Q: What does LAK ΔSCF on r2SCAN geometries give for an In atom (neighbours O at 2.07, 2.08, 2.14, 2.21, 2.38 and 2.38 Å; nearest metal Zn at 3.07 Å; 2.69 Å from the defect) at interstitial H (charge +1; as a hydroxyl; nearest metals Ga at 2.5 Å, Ga at 2.5 Å, In at 2.7 Å, In at 2.7 Å and In at 3.0 Å) in amorphous phase of InGaZnO4 (3 K/ps quench) (remark: not checked against measurements; a learned potential made the glass; without the cell's charged background, about 0.2 eV higher per unit of positive charge)?
A: The core-level In 3d binding-energy shift (relative to its element's mean in the defect-free film) is 0.26 eV.

Task: estimate the r2SCAN ΔSCF result for a random atom in amorphous In2O3 (a-In2O3) (defect-free) (remark: not checked against measurements; a learned potential made the glass).
Answer: core-level In 3d binding-energy shift (relative to its element's mean in the defect-free film, mean over 8 sites) -0.02 eV, core-level In 3d binding-energy shift (relative to its element's mean in the defect-free film, lowest of 8 sites) -0.31 eV, core-level In 3d binding-energy shift (relative to its element's mean in the defect-free film, highest of 8 sites) 0.24 eV, scatter (1σ) of the core-level In 3d binding-energy shift (over 8 sites) 0.19 eV, core-level O 1s binding-energy shift (relative to its element's mean in the defect-free film, mean over 32 sites) 0.02 eV and core-level O 1s binding-energy shift (relative to its element's mean in the defect-free film, lowest of 32 sites) -0.53 eV